Calculated properties

| formula | space group | system | method | remark | result |
|---|---|---|---|---|---|
| monoclinic Bi2Sb2STe5 | P2/m, monoclinic | - | HSE06+D3 | - | computed bandgap energy 0.47 eV |
| monoclinic ZrW13B14 | C2, monoclinic | - | HSE12 | - | density of electronic states g(E) within roughly 0.4 eV on either side of the Fermi level 0.282 states/eV per atom |
| triclinic HfZr2S3Te3 | P1, triclinic | atomically thin sheet, 3-layer | rVV10 | - | density of electronic states g(E) within roughly 0.2 eV on either side of the Fermi level 0.142 states/eV per atom |
| monoclinic Ca3MgC6 | Pm, monoclinic | - | PBEsol | - | electron band mass 0.83 m0 |
| Rb2ScAgF6 | R-3 | - | DD-r2SCANH | - | computed largest E_g near the Fermi energy 8.142 eV; computed energy gap between occupied and unoccupied states 8.142 eV |
| tetragonal Ca2CuFeO3Se(100) surface | P4/nmm, tetragonal | t_film = 7.6 Å | HSE06 | doubtful | computed bandgap energy 0.34 eV |
| hexagonal Mg3Y3PtSi2 | P-62m, hexagonal | neutral yttrium antisite on the magnesium site, 27-atom supercell | r2SCAN | - | density of electronic states g(E) within roughly 0.4 eV on either side of the Fermi level 0.336 states/eV per atom |
| ScCu9Al2 | C2/m | - | r2SCAN+D3(BJ)-ATM | - | density of electronic states g(E) within roughly 0.4 eV on either side of the Fermi level 0.446 states/eV per atom |
| TaIrRh | P63/mmc | (10-10) surface, 3.8 Å film | PBEsol | - | WF 4.27 eV |
| orthorhombic HfSnS4 | Pmc21, orthorhombic | atomically thin sheet, 2-layer | vdW-DF-cx | - | ionisation energy 6.48 eV |
| MoPt8 | I4/mmm | (110) surface, 11.8 Å film | PBEsol | - | WF 5.54 eV |
| La2Pd2Au3 | C2/m | (001) surface, 6.7 Å film | HSEsol | doubtful: it includes the strain energy of another functional's geometry | surface energy σ 1.34 J/m2 |
| tetragonal HfTaSi(100) surface | P4/nmm, tetragonal | t_film = 5.7 Å | r2SCAN+SOC | - | WF 4.19 eV |
| HgTeSe2 | - | arsenic-on-selenium substitution in a sheet, 1 of 24 replaced | LDA | - | E_vac − E_CBM 5.39 eV |
| monoclinic HgZn2SSe2(010) surface | Cm, monoclinic | t_film = 6.0 Å | HSE06 | - | computed E_g (direct) 2.437 eV |
| tetragonal Ag3Te(100) surface | I4/mmm, tetragonal | t_film = 8.5 Å | r2SCAN | - | WF 4.47 eV |